Computed values

Calculations on bcc Mo Σ3(111)[1-10] STGB (interstitial N at the boundary) (one N atom per 0.17 nm² of GB area, tension normal to the GB at 0 K, lateral lattice parameters fixed, 30-site bicrystal, minimum width 4.5 Å, GB spacing 14 Å) with RPBE (remark: not checked against measurements) yield a segregation-induced change in ideal GB tensile strength relative to the clean GB of -10.4 %.
Calculations on the aqueous cleavage of the Hf-N bond of Hf(NH2)3-NHHf(NH2)3 (a cluster model of a nitrogen-rich nitride of Hf) by OH⁻ (3 further explicit waters, etchant at 1 mol/L, hydrolysis) with r²SCAN-D4/SMD//B3LYP-D4 (remark: this method missed its lab check; includes the metal's uptake of water; the metal may hold too few waters; forms with a further bridge, which can be much lower, were left out) yield a reactant-complex free energy at 25 °C, referenced to the free reactants of -270.0 kJ mol⁻¹, a Gibbs energy of activation Δ‡G from separated reactants (hafnium–nitrogen bond cleavage, T = 25 °C) of -224.2 kJ mol⁻¹ and a ΔG of the product complex vs. separated reactants (25 °C) of -291.6 kJ mol⁻¹.
Calculations on a free-standing (010) slab of polar orthorhombic (Pca21) Hf0.5Zr0.5O2 with 4 cation layers (polar along c, Hf and Zr ordered in alternate layers, after adsorption of 2 H2O on each face of the 27 Å² cell) with PBEsol on r²SCAN+rVV10 geometries (remark: the same calculation in r2SCAN+rVV10 missed its lab check) yield a surface energy σ (mean of both faces, relative to the crystal and free H2O at 0 K) of -0.15 J/m2 and a ΔE_ads per H2O vs. the bare slab (exothermic if negative) of -1.603 eV.
With HSE, we obtain for interstitial B in monoclinic HfO2 in P21/c (remark: a lower state may be missing; a further charge may be stable; this method missed its lab check) a max. stable charge state q of 3 e and a minimum stable charge state of -1 e.
Calculations on a short-circuited metal-insulator-metal stack (metal: Mo(111), insulator: wurtzite Al0.86Sc0.14N(0001)) (8 cation planes thick, ordered alloy with zigzag chains of the rarer cation, bcc Mo strained to fit the film, abrupt single-domain model, planes counted from the interface that the polarization points away from) with r²SCAN+rVV10 (remark: not checked against measurements; the electrode is strained by up to 5.8%) yield a layer-resolved out-of-plane cation–anion polar shift (cation layer 7) of 0.57 Å and a layer-resolved out-of-plane cation–anion polar shift (cation layer 8) of 0.59 Å.
With r²SCAN+rVV10, we obtain for an O atom (in C4H11O2Si; bonded to C and Si) of the adsorbed product of the step O-Si(nPr)(OMe)2* + H2O → O-Si(nPr)(OH)(OMe)* + MeOH (earlier: Si(nPr)(OMe)3 binds at O-H and loses OMe as MeOH) on amorphous SiO2 with a surface OH density of 4.1 nm⁻² (0.69 nm⁻² coverage) (remark: one small patch, and a learned potential made the glass; the surface is metastable, as it has a lower form; the product may have lower forms) a d(O–C) of 1.42 Å, a d(O–Si) of 1.62 Å and a z coordinate relative to the highest non-hydrogen atom of the slab without adsorbate of 2.2 Å.
With r²SCAN, we obtain for Mg hopping between interstitial positions in zinc-blende Si0.5Ge0.5 (an ordered alloy, path: the lowest for long-range travel, charge +2) (remark: not checked against measurements) an activation energy for migration under hydrostatic strain, volume change -1.5% of 0.978 eV, an activation energy for migration under hydrostatic strain, volume change +1.5% of 0.897 eV, an activation energy for migration in the most favorable orientation, (001) biaxial strain of -2% of 1.004 eV, an activation energy for migration in the most favorable orientation, (001) biaxial strain of +2% of 0.865 eV, a lowest migration barrier over all orientations with uniaxial stress along [110] giving -1% strain of 0.931 eV and a lowest migration barrier over all orientations with uniaxial stress along [110] giving +1% strain of 0.900 eV.
Calculations on a Pt interstitial in 2H-WSe2 with DD-RSH-CAM yield a nearest-neighbour Pt–Se distance, charge state 0 of 2.31 Å.
With transition-state theory on r²SCAN+rVV10, we obtain for the reaction [C4H10O3Si]H* + HfCl4 → [C4H10O3Si]HfCl3* + HCl at a full inhibitor layer of butyltrihydroxysilane (bound by Si(nBu)(OH)3 + NH2* → SiC4H11O3* + NH3; 3.4 per nm²), less one molecule per cell, on amorphous Si3N4 with surface densities of 4.3 NH2 and 4.3 NH per nm² (1.16 nm² supercell, gas pressure 10 Pa) (remark: not checked against measurements; its edge-sharing tetrahedra may be unusually reactive; one patch of a glass that a learned potential made; the reference layer relaxed to a lower form; the slab has a lower form; with estimated vibrations) an Arrhenius activation energy of the gaseous product's desorption step, 250 °C of 0.32 eV, a log10 of the prefactor of desorption of the gaseous product in s⁻¹ at 250 °C of 15.8 and a decadic logarithm of the rate constant for release of the gaseous product from the surface in s⁻¹ at 250 °C of 12.7.
With r²SCAN, we obtain for F_O in amorphous In-Ga-Zn-O (In:Ga:Zn = 1:4:1) (E_F = E_C, relative to ½F2 and ½O2, O site with neighbors Zn (1.96 Å), Zn (1.98 Å), Ga (2.02 Å) and In (2.17 Å) in the pristine host) (remark: a learned potential made the glass; not checked against measurements; one site in one model) a formation energy of the defect in the +1 charge state of -0.82 eV and a formation energy of the defect in the -1 charge state of 0.29 eV.
Calculations on the gas-phase dissociative electron attachment e⁻ + Ni(CO)2(NCMe) → Ni(CO)2⁻ + MeCN (NCMe: acetonitrile) with B2GP-PLYP-D3(BJ)//ωB97X-D3(BJ) (remark: not checked against measurements; the double hybrid and the other functionals disagree; spin-contaminated) yield a minimum energy thermochemically required for the reaction at 0 K of 2.65 eV.
Calculations on the gas-phase ion-pair formation e⁻ + GeMe3(OiPr) → GeMe3⁻ + OiPr⁺ (rearranged) + e⁻ with r²SCAN-D4//ωB97X-D3(BJ) (remark: not checked against measurements) yield a minimum energy thermochemically required for the reaction at 0 K of 8.37 eV.
Calculations on pyridine adsorbed on bare GaAs(110) (molecular adsorption, coverage 0.74 nm⁻²) with r²SCAN+rVV10 yield a shortest N-Ga bond length between adsorbate and surface of 2.09 Å.
Calculations on gaseous Ir(SiH3)(CO) (name: carbonyl(silyl)iridium) with ωB97M-V without VV10//ωB97X-D3(BJ) yield a μ of 3.12 D.
Calculations on the reaction [C6H6N]* + Hf(NMe2)4 → NMe2* + [C6H6N]Hf(NMe2)3 (Hf(NMe2)4 = tetrakis(dimethylamido)hafnium) at a full inhibitor layer of aniline (bound by aniline → C6H6N* + ½ H2; 4.3 per nm²), less one molecule per cell, on pristine NiAl(110) (0.92 nm² supercell, gas pressure 10 Pa) with transition-state theory on rev-vdW-DF2//r²SCAN+rVV10 (remark: not checked against measurements; crowded by its periodic images; from a constrained structure, not a true saddle; with estimated vibrations) yield a common logarithm of the forward reaction rate coefficient (per second, from the adsorbed state) at 250 °C of -11.4.
Calculations on an O atom (neighbours In at 2.07 Å (which has 5 O), In at 2.09 Å (6 O), In at 2.20 Å (6 O); 3.6 Å from the defect) at an O vacancy (charge 0; the missing O was bonded to 2 In, 1 Ga and 1 Zn; nearest metals In at 1.6 Å, In at 2.0 Å, Zn at 2.5 Å, Ga at 2.8 Å and Zn at 3.6 Å) in amorphous In-Ga-Zn oxide (In:Ga:Zn = 5:1:3) with HSE06 ΔSCF on r²SCAN geometries (remark: not checked against measurements; a learned potential made the glass) yield an O 1s core-level shift (CLS) from the mean O binding energy in the pristine film of -0.39 eV.
With RPBE on r²SCAN geometries, we obtain for Ru_i in amorphous Hf41Si11N48 (largest interstitial voids as initial sites, relaxed, arithmetic mean over sites) (remark: not checked against measurements; a learned potential made the glass) an insertion energy relative to bulk Ru of 0.03 eV.
Calculations on the gas-phase reaction VOCl3 → VOCl2 + Cl with a collision-limit estimate on ωB97M-V//PBE0-D3(BJ) (remark: not checked against measurements) yield a log10 of the upper-bound first-order rate constant (s⁻¹) in the high-pressure limit at 200 °C of -14.9, a log10 of the upper-bound first-order rate constant (s⁻¹) in the high-pressure limit at 300 °C of -9.3 and a log10 of the upper-bound first-order rate constant (s⁻¹) in the high-pressure limit at 400 °C of -5.4.
With optB88-vdW//rev-vdW-DF2, we obtain for the reaction NH3* + Br* → NH2* + HBr* on Si-terminated ZrSi2(021) (axes c < a < b) (remark: not checked against measurements) a reaction energy for separately adsorbed reactants and products of 0.94 eV.
With PBEsol + Boltzmann transport, we obtain for a (110) face of IrAl in the CsCl structure carrying 0.75 monolayer of its constituent atoms distributed randomly over lattice sites (mean over 2 configurations, 101 Å² surface unit cell) (remark: the same calculation in r2SCAN missed its lab check on pure metals; a wider cell would probably scatter more) a surface diffuseness 1 − p (0 = fully specular) of 0.492, a ⟨Δρ·d⟩ per surface, average over current directions, thick film of 20.11 μΩ cm nm, a surface-scattering contribution to the resistivity–thickness product per surface, thick-film limit, current along [001] of 16.78 μΩ cm nm and a surface-scattering contribution to the resistivity–thickness product per surface, thick-film limit, current along [1-10] of 23.30 μΩ cm nm.
Calculations on gaseous SrH (name: strontium monohydride) with PBE0-D3(BJ)//ωB97X-D3(BJ) (remark: not checked against measurements) yield a vertical ionization energy of 5.34 eV, an adiabatic ionisation potential (AIP) of 5.30 eV, a vertical electron affinity (VEA) of 0.78 eV, an adiabatic electron affinity (EA_a) of 0.80 eV and an anion vertical detachment energy of 0.83 eV.
With r²SCAN, we obtain for an O atom (bonded to 1 In, 1 Ga and 2 Zn; 2.26 Å from the defect) at an O vacancy (charge +2; the missing O was bonded to 3 In; nearest metals In at 2.2 Å, In at 2.5 Å, Ga at 2.7 Å, Zn at 2.7 Å and Zn at 2.8 Å) in amorphous In-Ga-Zn oxide (In:Ga:Zn = 2:1:1) (remark: not checked against measurements; a learned potential made the glass; includes a lasting rearrangement of the glass; without the cell's charged background, about 0.2 eV higher per unit of positive charge; with the core hole its sign may differ) an O 1s XPS binding energy shift (initial-state approximation) referenced to the mean of all O sites in the defect-free film of 0.39 eV and a change in the atom's initial-state O 1s binding energy on introducing the defect of 0.49 eV.
With detailed balance with unit sticking on r²SCAN+rVV10//rev-vdW-DF2, we obtain for SiCl2/CoSi2(110) with mixed Co/Si termination (remark: the same calculation in rev-vdW-DF2 missed its lab check on binding energies) a log10(k_d/s⁻¹) for desorption at 200 °C of -10.1, a log10(k_d/s⁻¹) for desorption at 300 °C of -5.4 and a log10(k_d/s⁻¹) for desorption at 400 °C of -2.2.
With GGA-PBEsol, we obtain for perovskite SrTiO3 with 1 In and 1 Ta both substituting for Ti per 8 formula units (0 K clamped monodomain response, lowest-energy atomic arrangement found, zero-stress geometry in P1, axes a_pc ≤ b_pc ≤ c_pc) (remark: the same calculation in r2SCAN+rVV10 missed its lab check; functionals give different space groups; seems to include a switch that may be irreversible; the cell is polar, so this may be a frozen ferroelectric's response; omits the quantum motion that keeps real SrTiO3 non-polar) an effective k value along a over ±1 MV/cm of 182, a polarization change ΔP along a under 1 MV/cm applied in the dielectrically stiffer sense of 9.51 μC/cm2, an energy stored per unit volume at 1 MV/cm along a, in the less easily polarised sense of 3.90 J/cm³, a P(1 MV/cm) − P(0) along a in the softer sense of 22.50 μC/cm2 and an energy stored per unit volume at 1 MV/cm along a, in the more easily polarised sense of 3.80 J/cm³.